First-principles data

[r2SCAN molecular dynamics] initially bare Si(100), with buckled dimers (p(2×2)), then modified (added HBr: 0.8 per nm²), recoil ejection of Br from the surface, kick along the outward normal to the Br atom, which has 1 Br-Si bond to the surface and is outermost, 1.18 nm² cell at 0 K, one trajectory after a recoil of 4.988 eV: local magnetic moment in the atomic spheres of the Br at 16.19 fs = 0.00 Bohr magnetons, local magnetic moment in the atomic spheres of the Br at 33.79 fs = 0.00 Bohr magnetons, local magnetic moment in the atomic spheres of the Br at 53.59 fs = 0.00 Bohr magnetons, local magnetic moment in the atomic spheres of the Br at 77.79 fs = 0.00 Bohr magnetons, local magnetic moment in the atomic spheres of the Br at 106.39 fs = 0.38 Bohr magnetons, local magnetic moment in the atomic spheres of the Br at 141.59 fs = 0.40 Bohr magnetons